DFT results

r2SCAN gives LiPtF6 (space group R-3) a largest site-resolved magnetic moment of 0.37 μ_B, a magnetisation μ_0M of 0.12 T, an abs((N_↑ − N_↓)/(N_↑ + N_↓)) at E_F of 100 % and a FM stabilisation energy against the most favourable competing order of 5 meV per magnetic atom.

r2SCAN gives LiMn4O5 (space group #12) a largest site-resolved magnetic moment of 3.93 μ_B, a magnetisation μ_0M of 0.00 T, an abs((N_↑ − N_↓)/(N_↑ + N_↓)) at E_F of 0.0 % and a FM stabilisation energy against the most favourable competing order of -76 meV per magnetic atom.